DFT results

Within r2SCAN meta-GGA, CaRuGe [P4/nmm] is found to have a calculated band gap of 0.0 eV.
thortveitite-type scandium digermanate was studied in HSE06 hybrid DFT, where its formation energy equals -2.7 eV per atom.
Within r2SCAN meta-GGA, LiGa(CO₃)₂ [R-3] is found to have a bulk modulus of 87 GPa.
Within r2SCAN+U, Li₃Co₅O₈ [R-3m] is found to have a formation energy of -1.5 eV per atom.
Within DFT (PBE), YAu2Be2 [I4/mmm] (no spin) is found to have a volume of 17 Å³ per atom.
Ca₃Co₃Fe₂O₁₂ [Pm] was studied in r2SCAN+U, where its density equals 4.85 g/cm³, its energy above competing phases equals 120 meV/atom and its states at Fermi level equals 0.14 per eV per atom.
Within r2SCAN+rVV10, CsLaI₃ [P6₃/mmc] is found to have a formation energy of -1.7 eV per atom.
Within r2SCAN+rVV10, CsPbCl3 [P63mc] is found to have a magnetic moment of 0.0 μB per atom.
dititanium trioxide [C2/c] was studied in r2SCAN+U, where its largest atomic moment equals 0.64 μB, its magnetisation equals 0.00 T and its lead of parallel spins over the best other order equals -120 meV per magnetic atom.
Within r2SCAN+U, CsCrF₃ [P4/mbm] is found to have a volume of 17 Å³ per atom.
Within HSE06 hybrid DFT, RbNaO [P4/nmm] is found to have a calculated band gap of 3.7 eV.
Within rev-vdW-DF2, N₂S₃O₅ [Cm] is found to have a volume of 17 Å³ per atom.
The (221) surface of La₃Zn [Pm-3m] was studied in r2SCAN meta-GGA, where its work function equals 2.8 eV.
NiBrCl2 [P-1] was studied in r2SCAN+rVV10, where its formation energy equals -0.8 eV per atom.
Within PBEsol, harmonic, BaCa2Sb2 [P-3m1] is found to have a lowest optical phonon at Γ (negative if imaginary) by PBEsol of 72 cm⁻¹, a highest phonon at Γ without the LO shift by PBEsol of 183 cm⁻¹, a lowest phonon among the waves that double the cell (negative if imaginary) by PBEsol of 42 cm⁻¹, a most imaginary phonon (negative, or 0 if there is none) by PBEsol of 0 cm⁻¹, a top of the phonon spectrum by PBEsol of 208 cm⁻¹ and a mean phonon frequency by PBEsol of 114 cm⁻¹.
Within r2SCAN meta-GGA, CoFeO(PO4) [C2/c] is found to have a largest atomic moment of 3.82 μB, a magnetisation of 0.00 T and a lead of parallel spins over the best other order of -99 meV per magnetic atom.